DFT results

crystal, system, method, remark, result
fluorinated α-Al₂O₃(0001) (5.1 terminal + 5.1 bridging F nm⁻²), "recoil ejection of AlF from the surface, AlF with its shared ligands kicked outward normal to the surface, its Al bonded to 5 surface O atoms and its F atoms making 2 bonds to surface Al, Al 3.24 Å under the uppermost atom, 1.37 nm², 0 K", PBEsol on r²SCAN geometries, not checked against measurements, frozen-geometry removal energy E_rem of neutral AlF 13.74 eV
"aminated monoclinic HfO2(001), with 3.8 bridging NH2 and 3.8 bridging OH per nm², then modified (added HCl: 1.9 per nm²)", "recoil ejection of Cl from the surface, Cl atom 0.96 Å below the topmost atom, with 2 Cl-Hf bonds to the surface, recoil along the outward surface normal, 1.06 nm² cell, 0 K", HSE06 on r²SCAN geometries, not checked against measurements, "unrelaxed binding energy of Cl (cost of removal as a neutral atom, all atoms fixed) 5.39 eV"
initially clean Al(111) with 14.5 Cl atoms added per nm², "recoil ejection of AlCl from the surface, kick along the outward normal to the group fragment of 1 Al and 1 Cl as a whole with ligands that it shared with its neighbours, which has 8 Al-Al and 1 Cl-Al bonds to the surface and whose Al lies 5.68 Å below the highest atom, 0.83 nm² cell at 0 K", RPBE on r²SCAN geometries, the same calculation in r2SCAN missed its lab check on differences between elements' cohesive energies, frozen-atom removal energy (to take neutral fragment of 1 Al and 1 Cl far away with every atom frozen) 3.76 eV
fully H-terminated Si(111) surface dosed with a further 1.7 H atoms per nm², "recoil ejection of H from the surface, outermost H coordinated to 1 Si of the surface, kicked straight out along the normal, lateral cell area 1.15 nm², 0 K", PBEsol on r²SCAN geometries, the same calculation in r2SCAN missed its lab check on differences between elements' cohesive energies, "unrelaxed binding energy of H (cost of removal as a neutral atom, all atoms fixed) 3.47 eV"
initially clean Cu(111) with 9.1 F atoms added per nm², "recoil ejection of Cu from the surface, outward normal recoil of Cu (9 Cu-Cu, 2 Cu-F surface bonds, depth 1.33 Å below the top atom), cell area 0.66 nm², 0 K", PBEsol on r²SCAN geometries, the same calculation in r2SCAN missed its lab check on differences between elements' cohesive energies, "unrelaxed binding energy of Cu (cost of removal as a neutral atom, all atoms fixed) 4.80 eV"
β-phase Si₃N₄(0001) with Si–H at 6.0 per nm² and NH at 6.0 per nm², "recoil ejection of N from the surface, N atom 1.01 Å below the topmost atom, with 3 N-Si bonds to the surface, recoil along the outward surface normal, 1.50 nm² cell, 0 K", HSE06 on r²SCAN geometries, not checked against measurements, "unrelaxed binding energy of N (cost of removal as a neutral atom, all atoms fixed) 11.21 eV"
SiO₂(101) (α-cristobalite) with a surface Cl density of 4.9 nm⁻², "recoil ejection of SiCl from the surface, entire SiCl fragment knocked perpendicularly away from the surface, initially held by 3 Si–O bonds with its Si atom 1.88 Å lower than the highest atom, lateral cell area 1.63 nm², 0 K", PBEsol on r²SCAN geometries, not checked against measurements, frozen-geometry removal energy E_rem of neutral SiCl 15.90 eV
initially clean Mo(100) with 10.1 N atoms added per nm², "recoil ejection of N from the surface, T = 0 K, cell area A = 0.79 nm², outward recoil ⊥ surface, outermost N bound to 5 substrate Mo atoms", RPBE on r²SCAN geometries, the same calculation in r2SCAN missed its lab check on differences between elements' cohesive energies, "unrelaxed binding energy of N (cost of removal as a neutral atom, all atoms fixed) 7.03 eV"
"AlN(0001), with three F for every four top Al atoms", "recoil ejection of AlF from the surface, kick along the outward normal to the group AlF as a whole, which has 3 Al-N bonds to the surface and whose Al lies 1.67 Å below the highest atom, 1.00 nm² cell at 0 K", r2SCAN, not checked against measurements, frozen-geometry removal energy E_rem of neutral AlF 9.49 eV